First-principles data

When a pair made of a beryllium atom occupying a gallium lattice site and a calcium atom occupying a gallium lattice site in monoclinic gallium oxide (charge -1, spin 1/2, on the Ga site with 4 O at a mean 1.84 Å and the Ga site with 6 O at a mean 2.00 Å, about C1 symmetry, nucleus: Ga with 6 O at 1.92 to 2.06 Å, 2.06 Å from the atom with the most spin) is calculated with HSE06 (remark: the isotropic part lacks core polarization), the A$_{iso}$(⁶⁹Ga) is -48.0 MHz and the Ga-69 dipolar hyperfine constant A$_{dip}$ (A∥ = A$_{iso}$ + 2A_dip) is 0.42 MHz. When a pair made of a boron atom occupying a gallium lattice site and a magnesium atom occupying a gallium lattice site in gallium nitride (charge 0, spin 1/2, about C1 symmetry, nucleus: Ga with 4 N at 1.92 to 1.94 Å, 1.94 Å from the atom with the most spin) is calculated with HSE06 (remark: the isotropic part lacks core polarization), the A$_{iso}$(⁶⁹Ga) is -95.3 MHz and the Ga-69 dipolar hyperfine constant A$_{dip}$ (A∥ = A$_{iso}$ + 2A_dip) is 3.24 MHz. We ran HSE06 on Ir on Ga's site in zinc-blende GaAs [F-43m] (charge 0, spin 1, about Cs symmetry, nucleus: Ga with 4 As at 2.45 to 2.49 Å, 3.99 Å from the atom with the most spin, mean of 2 alike) (remark: the ground state is unsure; the isotropic part lacks core polarization) and found that its A$_{iso}$(⁶⁹Ga) is 36.6 MHz and its Ga-69 dipolar hyperfine constant A$_{dip}$ (A∥ = A$_{iso}$ + 2A_dip) is 2.07 MHz. When a pair made of a calcium atom occupying an aluminum lattice site and a gallium atom occupying an aluminum lattice site in alpha-alumina (charge 0, spin 1/2, about C1 symmetry, nucleus: Ga with 5 O at 1.84 to 2.10 Å, part of the defect, 2.3 Å from the atom with the most spin) is calculated with r²SCAN on HSE06 geometries (remark: the isotropic part lacks core polarization; in a test radical the isotropic part was over 25% off the all-electron value), the A$_{iso}$(⁶⁹Ga) is -59.4 MHz and the Ga-69 dipolar hyperfine constant A$_{dip}$ (A∥ = A$_{iso}$ + 2A_dip) is -1.50 MHz.